First-principles data

formula & case & functional & electronic energy of the quartet relative to the doublet [eV] \\
\hline
gaseous Ru(MeCp)(NH2)⁻ & doublet, anion of: amido(methylcyclopentadienyl)ruthenium & ωB97M-V//ωB97X-D3(BJ) & 0.51 \\